Simulation summary

Formula; Symmetry; Case; Functional; E_vac − E_CBM [eV]
LuMoO4Cl; P-1; (001) surface, 13.0 Å film; DFT-LDA; 5.7
gadolinium palladium antimonide GdPdSb; P63mc; (10-10) face, 7.9 Å film; r2SCAN meta-GGA; 4.4
cadmium mercury zinc telluride Cd2Hg2ZnTe5; I-4m2; (100) face, 9.1 Å film; DFT (PBEsol); 4.1
LaSbP2(010) surface; Cm; 7.9 Å film; DFT (PBEsol); 4.3
LiSeAsS(010) surface; Cm; 13.2 Å film; optB88-vdW; 4.6
sodium copper fluoride NaCuF3; Pnma; (100) face, 5.6 Å film; r2SCAN+D3(BJ); 5.4
CsRb4Br5; Immm; (010) surface, 10.4 Å film; HSE06 hybrid DFT; 1.2
BaCa3Se4; P4/mmm; (110) surface, 6.1 Å film; HSE06 hybrid DFT; 1.8
Hg2Zn3Se2Te3(11-20) surface; R3m; 6.5 Å film; HSE06 hybrid DFT; 3.9
Al3As2Sb; P63mc; (10-10) surface, 10.7 Å film; WC; 3.9
zirconium tantalum nitride ZrTaN3; Pnma; (100) face, 11.4 Å film; r2SCAN meta-GGA; 5.0
Ba2CdB2O6; -; (100) film, about 8 Å thick, with Pb for the outermost Ba; PBEsol+SOC; 3.3